{"compound": "CaYSe2F", "space_group": "P4/nmm", "method": "r2SCAN", "average Ca Bader charge [e]": 1.64, "average Y Bader charge [e]": 1.93, "average Se Bader charge [e]": -1.35, "average F Bader charge [e]": -0.86}
{"compound": "MgZn2In", "space_group": "P4/mmm", "method": "r2SCAN", "average Mg Bader charge [e]": 1.56, "average Zn Bader charge [e]": -0.50, "average In Bader charge [e]": -0.55}
{"compound": "tetragonal Sr2Zn3Al4Ge", "space_group": "P-4m2", "method": "r2SCAN", "average Sr Bader charge [e]": 1.34, "average Zn Bader charge [e]": -1.23, "average Al Bader charge [e]": 0.67, "average Ge Bader charge [e]": -1.66}
{"compound": "orthorhombic FeNi3Rh", "space_group": "Cmcm", "method": "r2SCAN", "average Fe Bader charge [e]": 0.54, "average Ni Bader charge [e]": -0.02, "average Rh Bader charge [e]": -0.48}
{"compound": "tetragonal Sr4Sn2N", "space_group": "I41/amd", "method": "r2SCAN", "average Sr Bader charge [e]": 1.31, "average Sn Bader charge [e]": -1.60, "average N Bader charge [e]": -2.02}
{"compound": "monoclinic Ac2AuAs2O", "space_group": "C2/m", "method": "r2SCAN", "average Ac Bader charge [e]": 2.00, "average Au Bader charge [e]": -0.60, "average As Bader charge [e]": -0.97, "average O Bader charge [e]": -1.45}
{"compound": "tetragonal ZrInGa2", "space_group": "P4/mmm", "method": "r2SCAN", "average Zr Bader charge [e]": 1.28, "average In Bader charge [e]": -0.21, "average Ga Bader charge [e]": -0.53}
{"compound": "tetragonal FeCo4Ni4", "space_group": "I4/mmm", "method": "r2SCAN", "average Fe Bader charge [e]": 0.38, "average Co Bader charge [e]": 0.06, "average Ni Bader charge [e]": -0.16}
{"compound": "Co3ZnB2", "space_group": "C2/m", "method": "r2SCAN", "average Co Bader charge [e]": 0.11, "average Zn Bader charge [e]": 0.20, "average B Bader charge [e]": -0.27}
{"compound": "monoclinic C13H24OS2", "space_group": "P21", "method": "r2SCAN+rVV10", "average C Bader charge [e]": -0.02, "average H Bader charge [e]": 0.02, "average O Bader charge [e]": -1.33, "average S Bader charge [e]": 0.60}
{"compound": "orthorhombic HoRuB2", "space_group": "Pnma", "method": "r2SCAN", "average Ho Bader charge [e]": 1.57, "average Ru Bader charge [e]": -0.38, "average B Bader charge [e]": -0.60}
{"compound": "orthorhombic bismuth monosulfide", "space_group": "Pnma", "method": "r2SCAN+rVV10", "average Bi Bader charge [e]": 0.93, "average S Bader charge [e]": -0.93}
{"compound": "KAgHfTe3", "space_group": "P21/m", "method": "r2SCAN+rVV10", "average K Bader charge [e]": 0.80, "average Ag Bader charge [e]": 0.03, "average Hf Bader charge [e]": 1.86, "average Te Bader charge [e]": -0.90}
{"compound": "Rb2Bi2Ga2O7", "space_group": "P-3m1", "method": "r2SCAN", "average Rb Bader charge [e]": 0.87, "average Bi Bader charge [e]": 1.71, "average Ga Bader charge [e]": 1.94, "average O Bader charge [e]": -1.29}
{"compound": "tetragonal Sr2MgPt3Ge4", "space_group": "P-4m2", "method": "r2SCAN", "average Sr Bader charge [e]": 1.41, "average Mg Bader charge [e]": 1.55, "average Pt Bader charge [e]": -1.25, "average Ge Bader charge [e]": -0.16}
{"compound": "orthorhombic Zr2Cr3Ru", "space_group": "Cmcm", "method": "r2SCAN", "average Zr Bader charge [e]": 1.28, "average Cr Bader charge [e]": -0.23, "average Ru Bader charge [e]": -1.87}
{"compound": "cubic ScRhPdZn", "space_group": "F-43m", "method": "r2SCAN", "average Sc Bader charge [e]": 1.60, "average Rh Bader charge [e]": -0.98, "average Pd Bader charge [e]": -0.85, "average Zn Bader charge [e]": 0.23}
{"compound": "monoclinic Sr2Pt3O8", "space_group": "C2/m", "method": "r2SCAN", "average Sr Bader charge [e]": 1.65, "average Pt Bader charge [e]": 1.57, "average O Bader charge [e]": -1.00}
{"compound": "SrNiF6", "space_group": "R-3m", "method": "r2SCAN+U", "average Sr Bader charge [e]": 1.78, "average Ni Bader charge [e]": 1.89, "average F Bader charge [e]": -0.61}
{"compound": "monoclinic BiSn3Te6", "space_group": "P21/m", "method": "r2SCAN+rVV10", "average Bi Bader charge [e]": 0.77, "average Sn Bader charge [e]": 0.76, "average Te Bader charge [e]": -0.51}
{"compound": "CuPO4", "space_group": "Cc", "method": "r2SCAN+rVV10", "average Cu Bader charge [e]": 1.42, "average P Bader charge [e]": 3.85, "average O Bader charge [e]": -1.32}
{"compound": "Bi2W2O9", "space_group": "Pbcn", "method": "r2SCAN", "average Bi Bader charge [e]": 2.01, "average W Bader charge [e]": 3.14, "average O Bader charge [e]": -1.14}
{"compound": "tetragonal BaAc2BeS5", "space_group": "I4/mcm", "method": "r2SCAN", "average Ba Bader charge [e]": 1.53, "average Be Bader charge [e]": 1.68, "average Ac Bader charge [e]": 2.06, "average S Bader charge [e]": -1.47}
{"compound": "La5SbS4", "space_group": "I4/mmm", "method": "r2SCAN+rVV10", "average La Bader charge [e]": 1.57, "average Sb Bader charge [e]": -1.61, "average S Bader charge [e]": -1.57}
{"compound": "Sr2Bi2Ti2OF2", "space_group": "I4/mmm", "method": "r2SCAN", "average Sr Bader charge [e]": 1.58, "average Bi Bader charge [e]": -1.39, "average Ti Bader charge [e]": 1.40, "average O Bader charge [e]": -1.41, "average F Bader charge [e]": -0.88}
{"compound": "hexagonal Zr4ZnGeC2", "space_group": "P-6m2", "method": "r2SCAN", "average Zr Bader charge [e]": 1.65, "average Zn Bader charge [e]": -1.07, "average Ge Bader charge [e]": -1.16, "average C Bader charge [e]": -2.19}
{"compound": "orthorhombic CsRb2Te2", "space_group": "Cmcm", "method": "r2SCAN+rVV10", "average Cs Bader charge [e]": 0.75, "average Rb Bader charge [e]": 0.76, "average Te Bader charge [e]": -1.14}
{"compound": "KAgPb2", "space_group": "Cmcm", "method": "r2SCAN", "average K Bader charge [e]": 0.75, "average Ag Bader charge [e]": -0.39, "average Pb Bader charge [e]": -0.18}
{"compound": "C8H12Br2O4", "space_group": "P21/c", "method": "r2SCAN+rVV10", "average C Bader charge [e]": 0.53, "average H Bader charge [e]": 0.07, "average O Bader charge [e]": -1.19, "average Br Bader charge [e]": -0.12}
{"compound": "monoclinic Au4SnSb2", "space_group": "C2/c", "method": "r2SCAN", "average Au Bader charge [e]": -0.40, "average Sn Bader charge [e]": 0.79, "average Sb Bader charge [e]": 0.40}
{"compound": "rhombohedral Ga2ZrI6", "space_group": "R-3", "method": "r2SCAN+rVV10", "average Ga Bader charge [e]": 0.58, "average Zr Bader charge [e]": 1.97, "average I Bader charge [e]": -0.52}
{"compound": "tetragonal CaLa2Ag2", "space_group": "P4/mbm", "method": "r2SCAN", "average La Bader charge [e]": 1.13, "average Ag Bader charge [e]": -1.61}